- rhombohedral Pd2Se3 (palladium selenide) [R-3c], substitutional Te impurity at the Se site, sublattice concentration 1/24: PBEsol density of states within about 0.4 eV of the Fermi level 0.522 states/eV per atom
- tetragonal ordered Sc0.625Al0.375N [P4mm], neutral Sc vacancy (site 1 of 4), calculated in a cell of 32 atoms: HSE06 (remark: doubtful) computed widest gap near the Fermi level 1.195 eV, net spin moment of the cell 0.250 μB, largest spin moment on one atom 0.159 μB
- Ta2WCo9 [P-3m1], (0001) surface, 6.2 Å film: r²SCAN net magnetic moment 0.52 μB per atom
- AgInSiSe4 [I-4], Hf substituting for In, 1 in 5: r²SCAN net spin moment of the cell 1 μB, largest spin moment on one atom 0.430 μB
- triclinic Sn5Ge2Si5 [P1], neutral Ge vacancy (next to 2 Si and 2 Sn), 24-atom cell, μi = μi(pure element): AM05 (remark: doubtful: it includes the strain energy of another functional's geometry) formation energy 1.73 eV
- AuNiSb [F-43m], (110) surface, 6.4 Å film: r²SCAN work function 4.76 eV
- intermetallic MgIr8, (110) surface slab, thickness ≈ 12 Å, indexed as {100} in the underlying cubic cell: SG4 work function 5.37 eV
- hexagonal intermetallic UHg2 [P6/mmm], (11-20)-oriented surface, film 5.1 angstroms in thickness: LDA (remark: doubtful: it includes the strain energy of another functional's geometry) surface energy 1.17 J/m²